DFT results

compound  system  theory  remark  segregation energy at the preferred site with respect to the substitutional position in bulk Cu (negative = exothermic) [eV]
Co segregated at the Σ7 (321)[1̄11] symmetric tilt grain boundary in fcc Cu  one solute atom per 0.96 nm²  DFT-PBEsol  the same calculation in r2SCAN missed its lab check  0.00